intermetallic TaCr4Al3 in #123 / PBEsol+DMFT / maximum long-time d-shell magnetic moment in the paramagnetic phase: 3.049 μ_B / largest instantaneous d-electron local moment: 3.395 μ_B
intermetallic Pd3Sn in #225, at the lattice parameters of Li3Sn / PBEsol+DMFT / maximum long-time d-shell magnetic moment in the paramagnetic phase: 0.014 μ_B / largest instantaneous d-electron local moment: 0.676 μ_B / ratio of the quasiparticle effective mass to the band mass: 1.035
titanium manganese telluride TiMnTe4 in #12, +1.6% (100) biaxial strain, out-of-plane dimension fixed / PBEsol+DMFT / maximum long-time d-shell magnetic moment in the paramagnetic phase: 3.467 μ_B / largest instantaneous d-electron local moment: 3.639 μ_B
FeCaOTe in #11, +1% (001) biaxial strain / PBEsol+DMFT / maximum long-time d-shell magnetic moment in the paramagnetic phase: 3.771 μ_B / largest instantaneous d-electron local moment: 3.805 μ_B
intermetallic Mn2Au4Pd3 in #12, at the lattice parameters of Mn2Au4Cu3 / PBEsol+DMFT / maximum long-time d-shell magnetic moment in the paramagnetic phase: 3.937 μ_B / largest instantaneous d-electron local moment: 4.024 μ_B
Fe6In2N in P4/mmm / PBEsol+DMFT / maximum long-time d-shell magnetic moment in the paramagnetic phase: 2.037 μ_B / largest instantaneous d-electron local moment: 2.445 μ_B
intermetallic Co2Pd3Pt4 in #12, at the lattice parameters of Co2Pd3Ni4 / PBEsol+DMFT / maximum long-time d-shell magnetic moment in the paramagnetic phase: 1.097 μ_B / largest instantaneous d-electron local moment: 1.692 μ_B / ratio of the quasiparticle effective mass to the band mass: 1.887
palladium silver bromide PdAgBr6 in #12 / PBEsol+DMFT / maximum long-time d-shell magnetic moment in the paramagnetic phase: 0.030 μ_B / largest instantaneous d-electron local moment: 0.991 μ_B / ratio of the quasiparticle effective mass to the band mass: 1.003